First-principles data

1. a-InGaZnO₄ (6.9 OH/nm²), reaction [C4H9S]* + HfCl4 → Cl* + [C4H9S]HfCl3 at a full inhibitor layer of butanethiol (bound by BuSH + OH* → C4H9S* + H2O; 5.2 per nm²), 1.16 nm² surface unit cell: r2SCAN+rVV10 (remark: not checked against measurements; from a constrained structure, not a true saddle; one patch of a glass that a learned potential made; the slab has a lower form) E_TS − E(separated reactants) -0.26 eV, reaction barrier from the adsorbed state 0.26 eV
2. amorphous SiO2 with 4.1 OH per nm², reaction O-H* + WCl5 → O-WCl4* + HCl at a full inhibitor layer of (dimethylamino)trimethylsilane (bound by SiMe3(NMe2) + H* → SiC3H9* + C2H7N; 2.8 per nm²), 1.45 nm² cell, gas at 10 Pa: transition-state theory on optB88-vdW//r2SCAN+rVV10 (remark: not checked against measurements; one patch of a glass that a learned potential made; the slab has a lower form; with estimated vibrations) log10 of the site-normalized net reaction rate in s⁻¹ at 250 °C, with competing channels neglected -15.5, log10 of the site-normalized net reaction rate in s⁻¹ at 400 °C, with competing channels neglected -12.1, log10 of the site-normalized net reaction rate in s⁻¹ at 550 °C, with competing channels neglected -9.9